UTaC₂ (space group R-3m, rhombohedral) was studied in r2SCAN, where its shear strain at peak stress equals 22 % and its peak shear stress of the perfect crystal on (001) along the a axis equals 27.3 GPa.